ordered Ge0.125Si0.875 (R3m) (biaxially strained by -0.8% in the (0001) plane) was studied in PBEsol, where its strain component in the direction normal to (0001) equals 0.371 %.

Within PBEsol, Na2SnWO6 (R-3) (biaxially strained by +0.75% in the (0001) plane) is found to have a strain component in the direction normal to (0001) of -0.568 %.

CaAl2Si2 (P-3m1) (biaxially strained by +1% in the (0001) plane) was studied in PBE, where its strain component in the direction normal to (0001) equals -0.601 %.

CrNi3 (R-3m) (biaxially strained by -1.2% in the (0001) plane) was studied in PBE, where its strain component in the direction normal to (0001) equals 0.730 %.

ordered Cd0.5Zn0.5SnO3 (R3) (biaxially strained by +1% in the (0001) plane) was studied in PBEsol, where its strain component in the direction normal to (0001) equals -1.008 %.

Within LDA, MgSc7 (P-6m2) (biaxially strained by -2.4% in the (0001) plane) is found to have a strain component in the direction normal to (0001) of 1.790 %.

beta-Ge3N4 (P63/m) (+1.2% biaxial strain in the (0001) plane) was studied in PBEsol, where its strain component in the direction normal to (0001) equals -0.555 %.

Within PBEsol, Sr2BiTaO6 (R-3) (biaxially strained by +3% in the (0001) plane) is found to have a strain component in the direction normal to (0001) of -2.235 %.

LuInGa2O6 (R3) (biaxially strained by -1.6% in the (0001) plane) was studied in PBEsol, where its strain component in the direction normal to (0001) equals 1.445 %.

GaAl6N7 (R3m) (biaxially strained by -0.5% in the (0001) plane) was studied in PBEsol, where its strain component in the direction normal to (0001) equals 0.192 %.

Within PBE+D3(BJ), TiPt3S6Se2 (P3m1) (biaxially strained by +1.2% in the (0001) plane) is found to have a strain component in the direction normal to (0001) of -1.626 %.

Within PBE, Ba2LaTaO6 (R-3) (biaxially strained by +4.5% in the (0001) plane) is found to have a strain component in the direction normal to (0001) of -3.316 %.

In2Ga2SSe3 (P3m1) (-2% biaxial strain in the (0001) plane) was studied in PBE+D3(BJ), where its strain component in the direction normal to (0001) equals 1.278 %.

Within PBE+D3(BJ), Bi2TeI (R-3m) (biaxially strained by -1.5% in the (0001) plane) is found to have a strain component in the direction normal to (0001) of 1.922 %.

ordered Zr0.25Ti0.75N (R-3m) (biaxially strained by +1.6% in the (0001) plane) was studied in PBEsol, where its strain component in the direction normal to (0001) equals -1.216 %.

Within r²SCAN, ordered HfW0.5Mo1.5N3 (P3m1) (biaxially strained by -1.5% in the (0001) plane) is found to have a strain component in the direction normal to (0001) of 0.856 %.

Within LDA, Zn3S2Te (P3m1) (biaxially strained by -2% in the (0001) plane) is found to have a strain component in the direction normal to (0001) of 1.300 %.

Within PBEsol, calcite-type gallium borate (biaxially strained by +1% in the (0001) plane) is found to have a strain component in the direction normal to (0001) of -0.779 %.

Within PBEsol, ZrSiC2 (P6_3mc) (biaxially strained by +2% in the (0001) plane) is found to have a strain component in the direction normal to (0001) of -1.091 %.

Within PBEsol, LiPtF6 (R-3) (biaxially strained by -0.75% in the (0001) plane) is found to have a strain component in the direction normal to (0001) of 0.447 %.

Within r²SCAN, ordered Ta0.5Nb1.5VN3 (P3m1) (biaxially strained by +1.5% in the (0001) plane) is found to have a strain component in the direction normal to (0001) of -0.478 %.

TaMoTe4 (P-6m2) (+2.4% biaxial strain in the (0001) plane) was studied in rev-vdW-DF2, where its strain component in the direction normal to (0001) equals -1.515 %.

Within PBE, Cd2HgS2Se (P3m1) (+0.8% biaxial strain in the (0001) plane) is found to have a strain component in the direction normal to (0001) of -0.661 %.

Within PBE, AuSbTe2 (R3m) (biaxially strained by -0.5% in the (0001) plane) is found to have a strain component in the direction normal to (0001) of 0.772 %.

Within PBE+D3(BJ), ordered W0.5Mo0.5S0.5Se1.5 (P3m1) (biaxially strained by -1% in the (0001) plane) is found to have a strain component in the direction normal to (0001) of 0.393 %.

Within PBE+D3(BJ), ordered WS1.75Se0.25 (P3m1) (biaxially strained by +0.8% in the (0001) plane) is found to have a strain component in the direction normal to (0001) of -0.257 %.

Within PBEsol, Sr3Hf2SnO9 (P-3m1) (biaxially strained by +1.6% in the (0001) plane) is found to have a strain component in the direction normal to (0001) of -1.248 %.

Within PBE+D3(BJ), W3VS8 (P-6m2) (biaxially strained by -0.75% in the (0001) plane) is found to have a strain component in the direction normal to (0001) of 0.248 %.

Within PBEsol, Sr2NCl (R-3m) (-2% biaxial strain in the (0001) plane) is found to have a strain component in the direction normal to (0001) of 1.287 %.

delta3-molybdenum mononitride (biaxially strained by +2% in the (0001) plane) was studied in LDA, where its strain component in the direction normal to (0001) equals -1.257 %.

Hf2Mo3C5 (R-3m) (+1% biaxial strain in the (0001) plane) was studied in PBEsol, where its strain component in the direction normal to (0001) equals -0.820 %.

Tl2As2SnS6 (P-3) (biaxially strained by +2.4% in the (0001) plane) was studied in r²SCAN, where its strain component in the direction normal to (0001) equals -1.503 %.